DFT results

formula & space group & case & theory & remark & result \\
\hline
the reaction Ir(CH2CHCH2)3* → Ir(CH2CHCH2)2(CH2CCH2)* + H* on Ir(211) precovered with 5.5 H per nm² & - & 1.82 nm² cell & harmonic transition-state theory on optB88-vdW//rev-vdW-DF2 & the same calculation in rev-vdW-DF2 missed its lab check on clean surfaces' barriers; any barrier to entering the layer is left out; may be too fast, as any rise to the separated fragments isn't counted & log10 of the reaction probability per collision from the gas (300 °C, if the layer doesn't block it) 0.0 \\
A-lanthana & - & missing La atom neighboring a N-on-O substitution, charge +1, at a 4-fold site of O, C1 symmetry, local vibrational mode: the 2nd highest of 3, an asymmetric O-N-O stretch & PBEsol at r2SCAN's lattice & its lab check passed, but had no case like this & harmonic wavenumber 849 cm-1 \\
Ge(111), with one H on each top Ge atom & - & etch step (*Ge)SiH3 + H2O(g) → *GeH + SiH3(OH)(g) (H2O breaking the last Si-Ge back bond), 1.25 nm² cell & HSE06-D3(BJ)//r2SCAN+rVV10 with a ωB97M-V cluster correction & not checked against measurements & adsorption energy before reaction (negative if bound) -0.13 eV; reaction energy (from the separated reactants to the separated products) -0.35 eV; reaction energy (from the separated reactants to the adsorbed products, before desorption) -0.60 eV; desorption energy of the gaseous product 0.26 eV \\
dimolybdenum carbide (Mo2C) & Pbcn & Mn-on-Mo substitution & optB86b-vdW on r2SCAN geometries & - & magnetic moment of Mn 2.36 μB \\